According to DFT-PBE, a (10-10)-oriented surface of trigonal Al1 As3 Ga2 In3 P3 (space group P31m) (6.2-Å-thick slab) has a mean nearest-neighbour (NN) spacing of 2.452 Å, a film thickness (nucleus to nucleus) of 4.830 Å and a shortest interatomic contact of 2.350 Å.

According to LAK, the (001) surface of CoSbS (space group P213) (11.7 Å film) has an IP of 4.93 eV.